First-principles data

Q: What does PBEsol on HSE06 geometries give for a substitutional Mo impurity at the Zr site (Mo<sub>Zr</sub>) in monoclinic ZrO<sub>2</sub> (charge -1, spin 3/2, about C1 symmetry, nucleus: Mo with 6 O at 2.03 to 2.25 Å, part of the defect and with the most spin) (remark: transition-metal guests' couplings missed their lab check; the orbital term is left out, and may be large)?
A: The isotropic hyperfine coupling constant a<sub>iso</sub> of ⁹⁵Mo is 61.1 MHz and the anisotropic ⁹⁵Mo hyperfine constant b (A∥ = a + 2b) is -2.25 MHz.